First-principles data

[PBE+D3(BJ)] BiSbSTe2 (R3m), freestanding sheet, 2 layers (remark: doubtful): conduction band minimum below the vacuum level = 4.31 eV
[DFT (PBE)] germanium telluride (GeTe) (Pnma), (100) surface plane, 18.0 Å film: calculated band gap = 0.64 eV; vs lab value: bulk GeTe (amorphous): optical gap = 0.7 eV (298 K, Tauc gap)